{"formula": "a shorted capacitor of polar (Pca21) Hf0.5Zr0.5O2 (001) between Mo(110) electrodes", "case": "8 cation planes thick, ordered alloy, bcc Mo strained to fit the film, abrupt single-domain model, polarization counted from cubic fluorite, with Ta in place of the metal of the electrode's first plane at its top interface, polarized away from the top interface", "xc": "LDA on r2SCAN+rVV10 geometries", "remark": "not checked against measurements", "out-of-plane electric field in the film (negative when opposite to the polarization) [MV/cm]": 1.0}
{"formula": "short-circuited stack of SrO-terminated SrRuO3(001) bottom electrode, tetragonal P4mm PbTiO3 (001) film and Pd(001) top electrode", "case": "17 cation planes with TiO2 terminal layers, cubic perovskite SrRuO3 plus fcc Pd taking the film's in-plane lattice constant, abrupt single-domain, negative polarization bound charge at the top interface", "xc": "RPBE on r2SCAN+rVV10 geometries", "remark": "not checked against measurements; carriers spilled into the film in r2SCAN+rVV10, so barriers and fields reflect a pinned band edge, not the interface", "out-of-plane electric field in the film (negative when opposite to the polarization) [MV/cm]": -3.6}